Calculated properties

A neutral Zn-on-Ge antisite defect (Zn<sub>Ge</sub>) in ZnAg<sub>2</sub>GeTe<sub>4</sub> in I-42m, No. 121 (32-atom supercell, referenced to the pure elements) was studied in PET-MAD-S 1.6 (machine-learned potential), where its formation energy equals -0.61 eV. Within PET-MAD-S 1.6 (machine-learned potential), a neutral Rh-on-Mg antisite defect (Rh<sub>Mg</sub>) in PtRh<sub>2</sub>MgB in P4/mmm, No. 123 (30-atom supercell, referenced to the pure elements) is found to have a formation energy of 2.96 eV.